With HSE06 hybrid DFT, we obtain for Pt2AuZn (Pmm2, no. 25) a density of states within about 0.2 eV of the Fermi level of 0.295 states/eV per atom and a mean Fermi velocity of 8.934 10⁵ m/s.
Calculations on YLuAl2O6 (R-3, no. 148) with DFT (PBEsol) yield an elastic Debye temperature of 554.8 K.
Calculations on ZrPt2Ni (P4/mmm, no. 123) with DFT (PBEsol) yield a density of states within about 0.4 eV of the Fermi level of 0.391 states/eV per atom and a highest zone-centre vibration of the computed cell of 223.8 cm⁻¹.
Calculations on NiGaAs (F-43m, no. 216) with r2SCAN+rVV10 yield a volume of 15 Å³ per atom.
With DFT-LDA, we obtain for CaB2HfO6 (R-3c) a calculated smallest direct gap of 5.095 eV.
Calculations on MgYPt2 (Fm-3m, no. 225) with LAK (remark: doubtful: it includes the strain energy of another functional's geometry) yield a formation energy of -1.1 eV per atom.
With DFT-LDA, we obtain for MgSnSe2 (R-3m, no. 166) a calculated smallest direct gap of 0.352 eV.
With DFT (PBEsol), we obtain for Zr3Cu2 (I4/mmm, no. 139) (remark: without LO-TO splitting) a highest zone-center phonon frequency of 230 cm⁻¹.
Calculations on ReFeB2 (Amm2, no. 38) (constrained to the MnFeB2 lattice) with PBEsol+SOC yield a density of states within about 0.2 eV of the Fermi level of 0.710 states/eV per atom, a largest spin moment on one atom of 1.193 μB and a largest orbital moment on one atom, in size of 0.043 μB.
With r2SCAN meta-GGA, we obtain for SrO2 (Cmcm) (+2% biaxial strain in the (001) plane, other dimensions held) an energy relative to the unstrained cell of 5.983 meV/atom and a mean in-plane stress, positive in tension of 2.579 GPa.
Calculations on Cs2SnCl3I (I4mm) with DFT-LDA (remark: doubtful: it includes the strain energy of another functional's geometry) yield a formation energy of -1.7 eV per atom.
With HSE06 hybrid DFT, we obtain for LaAgZn2 (R3m, no. 160) a calculated band gap of 0.0 eV.